- Ru(0001) with one hcp-bound O atom per four top-layer Ru atoms (2×2 periodicity), surface Ru atom (bonded to O and 9 Ru, and to S of the adsorbate; 1.1 Å below the adsorbate-free surface's top heavy atom; one of 3 alike) beside adsorbed atomic S, adsorbate coverage of 0.99 per nm²: r²SCAN on r²SCAN+rVV10 geometries ground-state partial charge on Ru from Bader analysis 0.32 e, q$_{Bader}$(Ru) with the core hole (hole charge included) -0.02 e
- iridium monosilicide (space group Pnma), Ru$_\text{Si}$: r²SCAN Ru Bader charge 0.17 e, local magnetic moment on Ru 0 Bohr magnetons, Ω$_{rel}$ 3.5 Å3, shortest Ru-Ir interatomic distance 2.51 Å, shortest Ru-Si interatomic distance 2.59 Å
- amorphous SiO$_2$ with a surface OH density of 4.1 nm⁻², Ru atom (bonded to 3 O of the surface) of the adsorbed product of the step O-H* + O-Ru(EtCp)* → (O)2Ru* + EtCpH (earlier: Ru(EtCp)(dmpd) binds at O-H and loses dmpd as Hdmpd; dmpd = 2,4-dimethylpentadienyl), adsorbate coverage of 0.69 per nm²: r²SCAN on r²SCAN+rVV10 geometries (remark: one small patch, and a learned potential made the glass; the surface is metastable, as it has a lower form; the product may have lower forms) ground-state partial charge on Ru from Bader analysis 1.13 e, local spin magnetic moment on Ru in the ground state 3.24 Bohr magnetons
- an extra Ru atom in amorphous CaMgSi2O6, charge 0, mean over cells: r²SCAN (remark: a learned potential made the glass) Ru Bader charge, initial configuration of migration 0.23 e, total magnetic moment in the initial state of migration 1 Bohr magnetons, shortest interatomic distance to Ru in the initial state of migration 2.06 Å, network deformation energy of the glass in the initial configuration of the diffusion hop 5.53 eV
- Ta4N5 (space group I4/m), Ru on Ta's site: r²SCAN Ru Bader charge 0.98 e, local magnetic moment on Ru 0 Bohr magnetons, Ω$_{rel}$ -0.6 Å3, shortest Ru-N interatomic distance 2.16 Å
- interstitial Ru in amorphous La$_2$Hf$_2$O$_7$, defect charge 0, ensemble average over cells: r²SCAN (remark: a learned potential made the glass) Ru Bader charge, initial configuration of migration 0.15 e, total magnetic moment in the initial state of migration 0.0 Bohr magnetons, shortest interatomic distance to Ru in the initial state of migration 2.11 Å, network deformation energy of the glass in the initial configuration of the diffusion hop 1.04 eV
- interstitial Ru in amorphous Si$_4$O$_5$N$_2$, defect charge 0, ensemble average over cells: r²SCAN (remark: a learned potential made the glass; charge or spin leaves the guest in some cells) QTAIM charge of Ru at the transition state of migration 0.47 e, distortion energy of the amorphous matrix at the saddle point for migration 1.66 eV
- Ta$_4$N$_3$ (space group I4/mmm), interstitial Ru diffusion, vacancy-ordered B1 superstructure: r²SCAN net atomic charge of Ru from Bader analysis, lowest-energy state -1.42 e, Ru magnetic moment in the lowest-energy configuration 0 Bohr magnetons, relaxation volume in the lowest-energy state 16.7 Å3, shortest Ru–Ta interatomic distance in the most stable configuration 2.30 Å
- interstitial Ru in amorphous GeO$_2$, for q = +2, averaged over cells with only the lowest-energy site of each counted: r²SCAN (remark: a learned potential made the glass) net Bader charge of Ru 1.28 e, total magnetization 2 Bohr magnetons
- interstitial Ru in amorphous MgAl$_2$O$_4$, for q = +1, averaged over cells with only the lowest-energy site of each counted: r²SCAN (remark: a learned potential made the glass) net Bader charge of Ru 0.59 e, total magnetization 3 Bohr magnetons